First-principles data

formula, theory, remark, result
pseudomorphic Pd overlayer on Rh(100), RPBE, the same calculation in r2SCAN+rVV10 missed its lab check on wetting, "−E_ads per atom for the first monolayer, relative to free atoms (positive = bound) 3.43 eV; energy per atom for the first ML to go subsurface, under the outermost substrate layer 0.60 eV"
pseudomorphic Pd overlayer on Ir(100), r2SCAN+rVV10, this method missed its lab check on wetting, "−E_ads per atom for the first monolayer, relative to free atoms (positive = bound) 4.99 eV; energy per atom for the first ML to go subsurface, under the outermost substrate layer 1.03 eV"
pseudomorphic Ru on Ti(0001), r2SCAN+rVV10 in VASP, this method missed its lab check on wetting; the slab's magnetism may be an artefact; includes a change of the substrate itself, "−E_ads per atom for the first monolayer, relative to free atoms (positive = bound) 7.03 eV; energy per atom for the first ML to go subsurface, under the outermost substrate layer -0.22 eV"
pseudomorphic V overlayer on Pd(110), rev-vdW-DF2, the same calculation in r2SCAN+rVV10 missed its lab check on wetting; the program warned about an electronic state, "−E_ads per atom for the first monolayer, relative to free atoms (positive = bound) 5.63 eV"
pseudomorphic Pd overlayer on Ag(110), RPBE, the same calculation in r2SCAN+rVV10 missed its lab check on wetting, "−E_ads per atom for the first monolayer, relative to free atoms (positive = bound) 2.85 eV; energy per atom for the first ML to go subsurface, under the outermost substrate layer -0.31 eV"
pseudomorphic Pd overlayer on Nb(100), RPBE, the same calculation in r2SCAN+rVV10 missed its lab check on wetting, "−E_ads per atom for the first monolayer, relative to free atoms (positive = bound) 4.36 eV; energy per atom for the first ML to go subsurface, under the outermost substrate layer 1.46 eV"
pseudomorphic V overlayer on Al(100), rev-vdW-DF2, the same calculation in r2SCAN+rVV10 missed its lab check on wetting; the program warned about an electronic state, "−E_ads per atom for the first monolayer, relative to free atoms (positive = bound) 4.56 eV"
pseudomorphic Ni overlayer on Mo(110), rev-vdW-DF2, the same calculation in r2SCAN+rVV10 missed its lab check on wetting; the program warned about an electronic state, "−E_ads per atom for the first monolayer, relative to free atoms (positive = bound) 5.17 eV"
pseudomorphic V on Ru(0001), rev-vdW-DF2, the same calculation in r2SCAN+rVV10 missed its lab check on wetting; the program warned about an electronic state, "−E_ads per atom for the first monolayer, relative to free atoms (positive = bound) 5.49 eV"
pseudomorphic Pd on bare TaC(100), r2SCAN+rVV10, this method missed its lab check on wetting, "−E_ads per atom for the first monolayer, relative to free atoms (positive = bound) 4.16 eV"
pseudomorphic Pd on Pt(100), RPBE, the same calculation in r2SCAN+rVV10 missed its lab check on wetting, "−E_ads per atom for the first monolayer, relative to free atoms (positive = bound) 3.29 eV; energy per atom for the first ML to go subsurface, under the outermost substrate layer 0.14 eV"
pseudomorphic Ni on Al(110), rev-vdW-DF2, the same calculation in r2SCAN+rVV10 missed its lab check on wetting; the program warned about an electronic state; includes a change of the substrate itself; a form with a torn or sheared substrate is lower, "−E_ads per atom for the first monolayer, relative to free atoms (positive = bound) 5.39 eV"
pseudomorphic Ni overlayer on Pd(100), rev-vdW-DF2, the same calculation in r2SCAN+rVV10 missed its lab check on wetting; the program warned about an electronic state, "−E_ads per atom for the first monolayer, relative to free atoms (positive = bound) 4.54 eV"
pseudomorphic Co on bare MgO(100), r2SCAN+rVV10, this method missed its lab check on wetting, "−E_ads per atom for the first monolayer, relative to free atoms (positive = bound) 2.64 eV"
pseudomorphic Pd overlayer on Al(100), RPBE, the same calculation in r2SCAN+rVV10 missed its lab check on wetting, "−E_ads per atom for the first monolayer, relative to free atoms (positive = bound) 4.23 eV; energy per atom for the first ML to go subsurface, under the outermost substrate layer -0.23 eV"
pseudomorphic Pt on Au(100), DFT (PBEsol), the same calculation in r2SCAN+rVV10 missed its lab check on wetting; the program warned about an electronic state, "−E_ads per atom for the first monolayer, relative to free atoms (positive = bound) 5.66 eV"